First-principles data

- 1T-TiSe2 [P-3m1], +2% biaxial strain in the (0001) plane, other dimensions held: DFT (LDA) mean Fermi velocity ⟨vF⟩ 3.942 10⁵ m/s, E_strain 6.075 meV/atom, average of the two in-plane principal stresses (tension taken as positive) 2.919 GPa
- CuInAg [I4mm], on the lattice of CuInSn: DFT (LDA) (remark: doubtful) mean Fermi velocity ⟨vF⟩ 10.63 10⁵ m/s
- AgPb3 [Pm-3m]: DFT (LDA) (remark: doubtful) mean Fermi velocity ⟨vF⟩ 5.446 10⁵ m/s
- L12 SnNi3 [Pm-3m]: DFT (LDA) mean Fermi velocity ⟨vF⟩ 1.808 10⁵ m/s
- AgSn [R-3m]: DFT (r2SCAN) (remark: doubtful) mean Fermi velocity ⟨vF⟩ 12.85 10⁵ m/s
- Li2Zn [P6/mmm]: WC (remark: doubtful) mean Fermi velocity ⟨vF⟩ 6.945 10⁵ m/s
- SnGe [C2/m]: DFT (LDA) (remark: doubtful) mean Fermi velocity ⟨vF⟩ 8.909 10⁵ m/s
- hcp Ru [P63/mmc]: DFT-PBEsol (remark: doubtful) mean Fermi velocity ⟨vF⟩ 6.605 10⁵ m/s